| formula | space group | case | functional | result |
|---|---|---|---|---|
| Ni$_2$MgGe | Fm$\bar{3}$m, cubic | - | r²SCAN | ΔE$_f$ -0.24 eV atom⁻¹ |
| cubic In$_2$ZnS$_4$ | - | - | HSE06 with spin-orbit coupling where it matters, at 300 K | HSE06 hole DOS mass 9.44 m₀ |
| IrSi$_2$ | Fm$\bar{3}$m, cubic | - | r²SCAN | V/N 15.2 Å^3/atom |
| Pb$_2$TlBr$_5$ | I4/mcm, tetragonal | carriers: holes | HSE06 with spin-orbit coupling where it matters, averaged at 300 K | direction-averaged hole mass from HSE06 1.26 m₀ |
| CoLiB$_4$ | Cmmm, orthorhombic | - | r²SCAN | mass density 3.73 g/cm³; cohesive energy (E$_{coh}$) 5.32 eV atom⁻¹; DOS at the Fermi level 0.281 per eV per atom |
| HgPbBa$_2$O$_6$ | C2/m, monoclinic | - | r²SCAN | V/N 15.6 Å^3/atom |
| AgNiCoO4 | P2/m | - | r²SCAN | ΔE$_f$ -0.96 eV atom⁻¹ |
| Hf3GeO8 | I-42m | - | r²SCAN | ΔE$_f$ -3.30 eV atom⁻¹ |
| GaPt$_2$(110) surface | Fm$\bar{3}$m, cubic | - | r²SCAN | vacuum work function 5.12 eV |
| Sc$_7$Si$_{12}$ | P6/m, hexagonal | - | GGA-PBEsol | total magnetic moment per atom 0.00 μ_B/atom |
| ZnSrSiS$_4$ | P3$_1$, trigonal | - | r²SCAN+rVV10, for one domain at 0 K | abs(d$_{33}$) 1.0 pC/N |
| Sn$_2$Rb$_2$O$_3$ | I2$_1$3, cubic | - | r²SCAN+rVV10 | ΔE$_f$ -1.62 eV atom⁻¹ |
| Ti$_3$Al$_2$Si$_2$O$_{13}$ | P312, trigonal | - | r²SCAN | bulk modulus B 193 GPa |
| SbTe2 | P-3m1 | - | rev-vdW-DF2 | V/N 31.9 Å^3/atom |
| Sn$_2$Be$_2$As$_3$P | C2, monoclinic | - | perturbation theory (r²SCAN) | high-frequency dielectric constant used as input to AMSET 11.0 |
| In2GaAlP4 | I-42m | (102)-oriented surface | r²SCAN | surface energy 0.81 J/m² |